Computed values

ωB97M-V/SMD//B3LYP-D4 gives the first transition state in the aqueous oxidation of the Ge-Si bond of Ge(SiH3)F2-SiH3 (a cluster model of SiGe) by H2O2 (3 further explicit waters, etchant at 1 mol/L, multistep oxidation; at this point: Si-O forms, Ge-Si breaks and H transfer) a Ge–Si(leaving group) Wiberg bond index of 0.44, an IAO charge on the central Ge atom of 0.69 e and an intrinsic atomic orbital (IAO) charge of the departing silicon of 0.83 e.

ωB97M-V/SMD//B3LYP-D4 gives the transition state in the aqueous cleavage of the Ge-Si bond of Ge(SiH3)2(OH)-SiH3 (a cluster model of SiGe) by water (3 further explicit waters, in pure water, direct path with no adduct; at this point: Ge-O forms, Ge-Si breaks and H transfer) a Ge–Si(leaving group) Wiberg bond index of 0.12, an IAO charge on the central Ge atom of 0.78 e, an intrinsic atomic orbital (IAO) charge of the departing silicon of -0.23 e and a Ge-O WBO (bond being formed) of 0.54.

ωB97M-V/SMD//B3LYP-D4 predicts that the second transition state for hydrolysis of the Ge–Si bond in the SiGe cluster model Ge(OH)<sub>2</sub>F-SiH<sub>3</sub> in water (3 further explicit waters, in pure water, associative path; at this point: Ge-Si breaks) has a Ge–Si(leaving group) Wiberg bond index of 0.09, an IAO charge on the central Ge atom of 1.82 e and an intrinsic atomic orbital (IAO) charge of the departing silicon of -0.24 e.

ωB97M-V/SMD//B3LYP-D4 gives the intermediate in the aqueous oxidation of the Ge-Si bond of GeH(GeH3)2-SiH3 (a cluster model of SiGe) by H2O2 (3 further explicit waters, etchant at 1 mol/L, multistep oxidation; at this point: with the bond whole) a Ge–Si(leaving group) Wiberg bond index of 0.91, an IAO charge on the central Ge atom of -0.06 e and an intrinsic atomic orbital (IAO) charge of the departing silicon of 0.56 e.